First-principles data

- MgZn2Se3 in Cmc21, temperature: 300: derived from AMSET without the carriers' screening of phonons (r2SCAN's bands fitted to HSE06's, with spin-orbit coupling), and from the phonons' Boltzmann equation (r2SCAN+rVV10) peak figure of merit with electrons at 600 K for the lattice scaled from 300 K 0.0424
- SbSiTe3 in R-3, rhombohedral, temperature: 600, bands: hse06, carriers: electrons, doping: 19: strained cells' stresses (r2SCAN+rVV10) longitudinal modulus, as AMSET was given it 43 GPa
- La3SnN in Pm-3m: r²SCAN ratio of the second-greatest to the greatest of the three principal plasma energies 1, share of sunlight that a flat surface absorbs 51 %, transmittance of daylight through a film 10 nm thick 32 %, plasmonic quality −ε1/ε2 at 633 nm 0.00, reflectance at 633 nm 43 %, contrast of the reflectance between polarisations at 633 nm 0 points
- Ga2Se6Zn3 in Cm, monoclinic, temperature: 300, grain: 20: r²SCAN lattice thermal conductivity along c at 300 K by the Boltzmann equation in r2SCAN 7.19 W/(m K)